{"compound": "CdSbAs", "space_group": "I212121", "method": "r²SCAN+rVV10", "modulus of rigidity (G) [GPa]": 20, "Young's modulus of elasticity [GPa]": 52}
{"compound": "HgNi3O2(TeO3)2", "space_group": "R-3m, No. 166", "system": "temperature: 300", "method": "Boltzmann equation in PET-OMat, on a structure that the potential relaxed and DFT didn't", "remark": "without scattering by spins", "phononic thermal conductivity κ_ph parallel to the crystallographic b axis at 300 K from the BTE with a machine learning potential (MLP) [W/m-K]": 5.24, "MLIP-based BTE lattice thermal conductivity along c at 300 K [W/m-K]": 4.22}
{"compound": "Mg8Ti4C2O9N", "space_group": "P-3m1, No. 164", "method": "r²SCAN, from the optical spectrum", "intraband plasma frequency [eV]": 2.97}
{"compound": "Ti2AlC MAX phase", "space_group": "P6_3/mmc, No. 194", "method": "phonons alone in r²SCAN, at 300 K", "conduction-electron mean free path at 300 K calculated with r2SCAN plus any correction for spin-orbit interaction [nm]": 15.6, "resistivity due to electron-phonon scattering at 300 K [micro-ohm cm]": 11.24, "experimental value": "resistivity 22.6 μΩ cm (298 K, electrical conductivity)"}